When a Ga atom (with a share of the trapped electrons; neighbours O at 1.86, 1.89 and 1.91 Å; nearest metal Ga at 2.57 Å; 1.57 Å from the defect) at an O vacancy (charge 0; the missing O was bonded to 2 Ga and 1 Zn; nearest metals Ga at 1.4 Å, Ga at 1.6 Å, Zn at 2.2 Å, Ga at 3.3 Å and In at 3.3 Å) in low-density non-crystalline InGaZnO4 (mass density 5.24 g/cm³) is calculated with LAK ΔSCF on r2SCAN geometries (remark: not checked against measurements; a learned potential made the glass), the Ga 2p core-level binding energy shift relative to the Ga average in the defect-free film is -0.40 eV.